Simulation summary

According to ωB97M-V/SMD//B3LYP-D4, the aqueous cleavage of the Ga-O bond of Ga(OH)2(H2O)-OZn(OH)(H2O)2 (a cluster model of an oxide of In, Ga, Zn or Sn, such as IGZO or ITO) by oxalic acid (3 extra explicit H2O, [etchant] = 1 M, incoming ligand coordinates to the metal first) (remark: this method missed its lab check; in ωB97M-V/SMD it lies below a neighboring minimum, so is no barrier from that side; includes the metal's uptake of water; the metal may hold too few waters; forms with a further bridge, which can be much lower, were left out) has a relative Gibbs energy of the third transition state (hydrogen transfer, 25 °C, separated reactants = 0) of -39.4 kJ mol⁻¹.

According to r²SCAN-D4/SMD//B3LYP-D4, HF<sub>2</sub>⁻-induced Si–Si cleavage of Si(SiH<sub>3</sub>)<sub>2</sub>(OH)-SiH<sub>3</sub> in water (cluster model for Si) (microsolvated by 2 extra waters, 1 mol/L etchant, associative route) (remark: this method missed its lab check; in ωB97M-V/SMD it lies below a neighboring minimum, so is no barrier from that side) has a relative Gibbs energy of the third transition state (hydrogen transfer, 25 °C, separated reactants = 0) of 55.7 kJ mol⁻¹.

According to LC-ωPBE-D3(BJ)/SMD//B3LYP-D4, the aqueous cleavage of the Si-N bond of Si(NH2)2-NH in the ring Si(NH2)2NH(SiH2NH) (a cluster model of silicon nitride) by F⁻ (microsolvated by 3 extra waters, 1 mol/L etchant, associative route) (remark: this method missed its lab check; in ωB97M-V/SMD it lies below a neighboring minimum, so is no barrier from that side) has a ΔG(TS3, Si–N cleavage + H transfer) vs. separated reactants at 25 °C of 23.5 kJ mol⁻¹.

According to DLPNO-CCSD(T)/CBS//B3LYP-D4 plus ωB97M-V/SMD solvation, Si–N bond cleavage by aqueous OH⁻ in the silicon nitride cluster model Si(OH)<sub>2</sub>F-NHSiH<sub>3</sub> (microsolvated by 3 extra waters, 1 mol/L etchant, associative route) (remark: this method missed its lab check; in ωB97M-V/SMD it lies below a neighboring minimum, so is no barrier from that side) has a relative Gibbs energy of the third transition state (hydrogen transfer, 25 °C, separated reactants = 0) of 18.5 kJ mol⁻¹.

According to DLPNO-CCSD(T)/CBS//B3LYP-D4 plus ωB97M-V/SMD solvation, Si–N bond cleavage by aqueous OH⁻ in the silicon nitride cluster model SiH(OH)<sub>2</sub>-NHSiH<sub>3</sub> (microsolvated by 3 extra waters, 1 mol/L etchant, associative route) (remark: this method missed its lab check; in ωB97M-V/SMD it lies below a neighboring minimum, so is no barrier from that side) has a TS3 free energy vs. free reactants (Si-N bond rupture, 25 °C) of 38.3 kJ mol⁻¹.

At the ωB97M-V/SMD//B3LYP-D4 level, H<sub>2</sub>SO<sub>4</sub>-induced splitting of TaO(OH)<sub>2</sub>-OTaO(OH)<sub>2</sub> (Ta<sub>2</sub>O<sub>5</sub> model cluster) at its Ta–O bond under aqueous conditions (via initial addition of the incoming ligand to the metal, 1 M etchant as a preformed complex, 3 added explicit waters) (remark: this method missed its lab check; in ωB97M-V/SMD it lies below a neighboring minimum, so is no barrier from that side; includes the metal's uptake of water; the metal may hold too few waters; forms with a further bridge, which can be much lower, were left out) shows a relative Gibbs energy of the third transition state (hydrogen transfer, 25 °C, separated reactants = 0) of -90.1 kJ mol⁻¹.

According to ωB97M-V/SMD//B3LYP-D4, the aqueous cleavage of the B-N bond of B(OH)2-NHB(NH2)2 (a cluster model of boron nitride) by acid hydrolysis with H3O⁺ (microsolvated by 3 extra waters, 1 mol/L etchant, associative route) (remark: this method missed its lab check; in ωB97M-V/SMD it lies below a neighboring minimum, so is no barrier from that side) has a TS3 free energy vs. free reactants (B-N bond rupture, 25 °C) of 12.9 kJ mol⁻¹.

At the ωB97M-V/SMD//B3LYP-D4 level, Si–N bond cleavage by aqueous HF<sub>2</sub>⁻ in the silicon nitride cluster model Si(NHSiH<sub>3</sub>)<sub>2</sub>(NH<sub>2</sub>)-NHSiH<sub>3</sub> (microsolvated by 3 extra waters, 1 mol/L etchant, associative route) (remark: this method missed its lab check; in ωB97M-V/SMD it lies below a neighboring minimum, so is no barrier from that side) shows a relative Gibbs energy of the third transition state (hydrogen transfer, 25 °C, separated reactants = 0) of 41.7 kJ mol⁻¹.

According to r²SCAN-D4/SMD//B3LYP-D4, HF<sub>2</sub>⁻-induced Si–Si cleavage of SiH<sub>2</sub>F-SiH<sub>3</sub> in water (cluster model for Si) (microsolvated by 3 extra waters, 1 mol/L etchant, associative route) (remark: this method missed its lab check; in ωB97M-V/SMD it lies below a neighboring minimum, so is no barrier from that side) has a Gibbs energy at 25 °C of the third activated complex (formation of the Si–F bond and transfer of hydrogen) taking the separated reactants as zero of 57.5 kJ mol⁻¹ and a ΔG‡ of TS4 measured from the separated reactants at 25 °C (step with 2 H transfers) of 26.5 kJ mol⁻¹.

According to ωB97M-V/SMD//B3LYP-D4, Si–Si bond cleavage in the silicon cluster model Si(SiH<sub>3</sub>)<sub>2</sub>(OH)-SiH<sub>3</sub> by two HF molecules in aqueous solution (3 extra explicit H2O, [preassociated etchant] = 1 M, associative mechanism) (remark: this method missed its lab check; in ωB97M-V/SMD it lies below a neighboring minimum, so is no barrier from that side) has a G<sub>rel</sub> of the 3rd TS (2 H transfers, T = 25 °C, separated reactants as reference) of 87.3 kJ mol⁻¹.

At the PBE0-D3(BJ)/SMD//B3LYP-D4 level, water attack on the SiN_x model cluster Si(NHSiH<sub>3</sub>)(NH<sub>2</sub>)<sub>2</sub>-NH<sub>2</sub> in the aqueous phase with rupture of the Si–N bond (neat H₂O, associative path, 3 added explicit H₂O) (remark: this method missed its lab check; in ωB97M-V/SMD it lies below a neighboring minimum, so is no barrier from that side) shows a relative Gibbs energy of the third transition state (hydrogen transfer, 25 °C, separated reactants = 0) of -5.8 kJ mol⁻¹.

According to r²SCAN-D4/SMD//B3LYP-D4, the aqueous cleavage of the Si-O bond of Si(OH)3-OSiH3 (a cluster model of SiO2) by water (helped by acetic acid) (microsolvated by 3 extra waters, 1 mol/L etchant, associative route) (remark: this method missed its lab check; in ωB97M-V/SMD it lies below a neighboring minimum, so is no barrier from that side) has a relative Gibbs energy of the third transition state (hydrogen transfer, 25 °C, separated reactants = 0) of 62.8 kJ mol⁻¹.